Computed values

| Formula | Space group | Method | Result |
|---|---|---|---|
| NiAs-type PtSb | P63/mmc | r2SCAN | ⟨V_Bader⟩(Pt) 21.1 Å^3; ⟨V_Bader⟩(Sb) 20.7 Å^3 |
| Rh₂RuTa₃ | Imma | r2SCAN | worst-axis resistivity scaling figure of merit ρ0 × λ 10.4 ×10⁻¹⁶ Ω m² |
| SnCsSbSe₃ | P2₁/m | r²SCAN+rVV10 | energy above the convex hull 42 meV atom⁻¹; cohesive energy per atom 3.21 eV per atom; ρ 5.00 g/cm³; formation energy E_f calculated with spin–orbit coupling (SOC) -0.677 eV per atom |
| InMnCaBr₅ | C2/c | HSE06 | computed bandgap energy 4.09 eV |
| Nb₆ZrK₂Cl₁₈ | R3̄ | r2SCAN | occupation n_3p per K atom 6.0; occupied K 3p band centre relative to the VBM -15.50 eV; occupation n_4d per Zr atom 2.3; occupied Zr 4d band centre relative to the VBM -3.88 eV; occupation n_4d per Nb atom 3.7; occupied Nb 4d band centre relative to the VBM -3.81 eV |
| GaZrRh₂ | Fm3̄m | r2SCAN | plasma frequency ωp 4.21 eV; vF,rms 3.59 ×10⁵ m/s; ρ·λ 11.3 ×10⁻¹⁶ Ω m²; current spin polarisation P 14 % |
| AlIr₄Y₂Si₃ | P4̄m2 | r2SCAN | spectral reflectance R(λ) at 450 nm 49 %; spectral reflectance R(λ) at 550 nm 48 %; spectral reflectance R(λ) at 633 nm 53 %; spectral reflectance R(λ) at 650 nm 53 % |
| InPd₂Ca₂ | C2/c | r2SCAN | plasma frequency ωp 2.87 eV; vF,rms 4.99 ×10⁵ m/s; ρ·λ 33.5 ×10⁻¹⁶ Ω m²; minimum plasma energy ħω_p 2.45 eV; largest intraband plasma frequency 3.51 eV; resistivity scaling figure of merit ρλ for the best axis 25.1 ×10⁻¹⁶ Ω m² |